## NbSe2Cl2 (#2)
r2SCAN+rVV10 results
electric field gradient V_zz at Nb: 6.98 ×10²¹ V/m²
Nb-site field-gradient asymmetry parameter: 0.43
size of the Nb NMR quadrupolar coupling C_Q: 54.0 MHz
highest Nb NQR frequency: 8.86 MHz

## SnCrF4 (#15)
r2SCAN+U results
electric field gradient V_zz at Cr: -4.16 ×10²¹ V/m²
Cr-site field-gradient asymmetry parameter: 0.49
size of the Cr NMR quadrupolar coupling C_Q: 15.1 MHz
highest Cr NQR frequency: 7.84 MHz
electric field gradient V_zz at Sn: -2.36 ×10²¹ V/m²
Sn-site field-gradient asymmetry parameter: 0.81

## CuSbTe (#198)
r²SCAN results
electric field gradient V_zz at Cu: -0.53 ×10²¹ V/m²
Cu-site field-gradient asymmetry parameter: 0.00
size of the Cu NMR quadrupolar coupling C_Q: 2.82 MHz
highest Cu NQR frequency: 1.41 MHz
electric field gradient V_zz at Sb: 19.6 ×10²¹ V/m²
Sb-site field-gradient asymmetry parameter: 0.00

## CuPd12Y3 (#123)
r²SCAN results
electric field gradient V_zz at Cu: -0.68 ×10²¹ V/m²
Cu-site field-gradient asymmetry parameter: 0.00
size of the Cu NMR quadrupolar coupling C_Q: 3.60 MHz
highest Cu NQR frequency: 1.80 MHz

## Sn2YTlBr8 (#10)
r2SCAN+rVV10 results
electric field gradient V_zz at Tl: -5.70 ×10²¹ V/m²
Tl-site field-gradient asymmetry parameter: 0.26
electric field gradient V_zz at Y: -1.13 ×10²¹ V/m²
Y-site field-gradient asymmetry parameter: 0.09
electric field gradient V_zz at Sn: -3.99 ×10²¹ V/m²
Sn-site field-gradient asymmetry parameter: 0.40

## MgPbNa2F6 (#146)
r²SCAN results
electric field gradient V_zz at Pb: 7.29 ×10²¹ V/m²
Pb-site field-gradient asymmetry parameter: 0.00
electric field gradient V_zz at Mg: 0.085 ×10²¹ V/m²
Mg-site field-gradient asymmetry parameter: 0.00
size of the Mg NMR quadrupolar coupling C_Q: 0.409 MHz
highest Mg NQR frequency: 0.123 MHz

## Co2LiO4 (#15)
r2SCAN+U results
electric field gradient V_zz at Li: -0.026 ×10²¹ V/m²
Li-site field-gradient asymmetry parameter: 0.29
size of the Li NMR quadrupolar coupling C_Q: 0.025 MHz
highest Li NQR frequency: 0.013 MHz

## AgBiF4 (I41md)
r²SCAN results
electric field gradient V_zz at Ag: 5.17 ×10²¹ V/m²
Ag-site field-gradient asymmetry parameter: 0.64
electric field gradient V_zz at Bi: -15.4 ×10²¹ V/m²
Bi-site field-gradient asymmetry parameter: 0.21
size of the Bi NMR quadrupolar coupling C_Q: 157 MHz
highest Bi NQR frequency: 26.1 MHz

## Bi5NiBa2 (#107)
r2SCAN+rVV10 results
electric field gradient V_zz at Ba: 4.69 ×10²¹ V/m²
Ba-site field-gradient asymmetry parameter: 0.32
size of the Ba NMR quadrupolar coupling C_Q: 26.8 MHz
highest Ba NQR frequency: 13.6 MHz
electric field gradient V_zz at Ni: -2.09 ×10²¹ V/m²
Ni-site field-gradient asymmetry parameter: 0.00

## Al5ZnY6 (#65)
r²SCAN results
electric field gradient V_zz at Zn: 0.19 ×10²¹ V/m²
Zn-site field-gradient asymmetry parameter: 0.27
size of the Zn NMR quadrupolar coupling C_Q: 0.575 MHz
highest Zn NQR frequency: 0.170 MHz

## MoTa2 (#63)
r²SCAN results
electric field gradient V_zz at Mo: 0.30 ×10²¹ V/m²
Mo-site field-gradient asymmetry parameter: 0.86
size of the Mo NMR quadrupolar coupling C_Q: 0.159 MHz
highest Mo NQR frequency: 0.043 MHz

## Ni4Zr3Si4 (#71)
r²SCAN results
electric field gradient V_zz at Ni: -1.52 ×10²¹ V/m²
Ni-site field-gradient asymmetry parameter: 0.92
size of the Ni NMR quadrupolar coupling C_Q: 5.95 MHz
highest Ni NQR frequency: 3.37 MHz

## CsRbNaBi (P-3m1)
r2SCAN+rVV10 results
electric field gradient V_zz at Cs: -2.34 ×10²¹ V/m²
Cs-site field-gradient asymmetry parameter: 0.00
size of the Cs NMR quadrupolar coupling C_Q: 0.194 MHz
highest Cs NQR frequency: 0.042 MHz
electric field gradient V_zz at Rb: -1.23 ×10²¹ V/m²
Rb-site field-gradient asymmetry parameter: 0.00

## ZnIrNbO6 (P42nm)
r²SCAN results
electric field gradient V_zz at Zn: -3.55 ×10²¹ V/m²
Zn-site field-gradient asymmetry parameter: 0.74
size of the Zn NMR quadrupolar coupling C_Q: 10.5 MHz
highest Zn NQR frequency: 2.90 MHz
electric field gradient V_zz at Nb: 6.84 ×10²¹ V/m²
Nb-site field-gradient asymmetry parameter: 0.66

## La4GeBi (#15)
r²SCAN results
electric field gradient V_zz at Ge: 13.3 ×10²¹ V/m²
Ge-site field-gradient asymmetry parameter: 0.25
size of the Ge NMR quadrupolar coupling C_Q: 62.9 MHz
highest Ge NQR frequency: 10.4 MHz
electric field gradient V_zz at Bi: 15.5 ×10²¹ V/m²
Bi-site field-gradient asymmetry parameter: 0.44

## ZnRhSc4 (#216)
r²SCAN results
electric field gradient V_zz at Rh: 7.06 ×10²¹ V/m²
Rh-site field-gradient asymmetry parameter: 0.00
electric field gradient V_zz at Zn: 1.22 ×10²¹ V/m²
Zn-site field-gradient asymmetry parameter: 0.00
size of the Zn NMR quadrupolar coupling C_Q: 3.60 MHz
highest Zn NQR frequency: 1.08 MHz